Computed values

## SrGeN2 (P21/c), (001) surface, 10.5 Å film
r²SCAN results
electron affinity (EA): 1.54 eV